Co(SO4)2 [C2/m, No. 12]; r2SCAN+U+rVV10; B/G: 1.90; longitudinal sound velocity: 3.55 km/s; vt: 1.98 km/s; mean sound velocity vm: 2.20 km/s; Debye temperature (ΘD): 285 K; κL,min: 0.79 W/(m·K)
Pd6GaGe [I-42m]; r2SCAN meta-GGA (remark: metallic, and in good metals electrons carry most of the heat); B/G: 3.43; longitudinal sound velocity: 4.61 km/s; vt: 2.11 km/s; mean sound velocity vm: 2.38 km/s; Debye temperature (ΘD): 289 K; κL,min: 0.82 W/(m·K)
CaMgAu4Zn2 [R-3m]; r2SCAN meta-GGA (remark: metallic, and in good metals electrons carry most of the heat); B/G: 3.25; longitudinal sound velocity: 3.05 km/s; vt: 1.42 km/s; mean sound velocity vm: 1.60 km/s; Debye temperature (ΘD): 180 K; κL,min: 0.47 W/(m·K)
C2H7CeO8S [P-1, No. 2]; r2SCAN+rVV10; B/G: 2.26; longitudinal sound velocity: 4.98 km/s; vt: 2.63 km/s; mean sound velocity vm: 2.94 km/s; Debye temperature (ΘD): 412 K; κL,min: 1.3 W/(m·K)